We ran r2SCAN+rVV10 shifted to the HSE06 gap on CsHgAsCl6 [P312, No. 149] and found that its RI at 589 nm (polarization ⊥ c) is 1.97 and its n (E ∥ c, λ = 589 nm) is 1.94. We ran r2SCAN+rVV10 on PtAsBr [P4_2/mmc, No. 131] and found that its reflectance (λ = 450 nm) is 46 %, its reflectance (λ = 550 nm) is 47 %, its reflectance (λ = 633 nm) is 47 % and its reflectance (λ = 650 nm) is 47 %. We ran r2SCAN+rVV10 on C2H3AgN4 [C2/c, No. 15] and found that its silver electric field gradient (Vzz) is 20.0 ×10²¹ V/m² and its asymmetry parameter of the electric field gradient at Ag is 0.25. When Pb2CuCl6 [P2_1/c, No. 14] is calculated with r2SCAN+U+rVV10, the magnetization M is 0.11 μB per atom. When K2ScP2S7 [P-1, No. 2] is calculated with HSE06, the calculated VBM–CBM gap is 3.24 eV. When K2USn2S6 [C2/m] is calculated with r2SCAN+rVV10, the me* (DOS) is 30 m₀, the Nc at room temperature is 4.1e+21 per cm³, the energy separation to the next conduction band is 0.16 eV, the valence-band hole effective mass is 1.3 m₀, the hole DOS effective mass is 4.6 m₀ and the valence-band effective DOS at room temperature is 2.5e+20 per cm³. When Sr3Ce2HfN6 [C2/m, No. 12] is calculated with r2SCAN, the number of 5d electrons per cerium atom in filled states is 1.7, the DOS-weighted average of E − E_VBM over occupied Ce 5d states is -1.98 eV, the number of 4f electrons per cerium atom in filled states is 1.0, the DOS-weighted average of E − E_VBM over occupied Ce 4f states is -0.75 eV, the number of 5d electrons per hafnium atom in filled states is 2.1 and the DOS-weighted average of E − E_VBM over occupied Hf 5d states is -1.99 eV. We ran r2SCAN on Ba6Fe8S15 [I4/m] and found that its incompressibility is 46 GPa.